{"formula": "isolated Ag adatom on Mo(110) under 1.5% biaxial compressive strain", "xc": "transition-state theory on r2SCAN+rVV10", "remark": "not checked against measurements", "hopping rate per path in the easiest direction at 25 °C [s⁻¹]": 6.2e+08, "hopping rate per path in the easiest direction at 100 °C [s⁻¹]": 2.6e+09, "hopping rate per path in the easiest direction at 250 °C [s⁻¹]": 1.3e+10, "hopping rate per path in the easiest direction at 400 °C [s⁻¹]": 3.1e+10}
{"formula": "a single Os adatom on Pd(100)", "xc": "transition-state theory on RPBE with PBEsol's prefactor", "remark": "the same calculation in r2SCAN+rVV10 missed its lab check on barriers; the adatom is metastable, as it's lower once it enters or rearranges the surface; the slab's magnetism may be an artefact", "hopping rate per path in the easiest direction at 25 °C [s⁻¹]": 2.1e-10, "hopping rate per path in the easiest direction at 100 °C [s⁻¹]": 6e-06, "hopping rate per path in the easiest direction at 250 °C [s⁻¹]": 0.70, "hopping rate per path in the easiest direction at 400 °C [s⁻¹]": 450}